Computed values

silver aluminate (AgAlO2) (#194), at 8 GPa
functional: r²SCAN+D3(BJ)
enthalpy relative to the I4mm structure: -972.2 meV/atom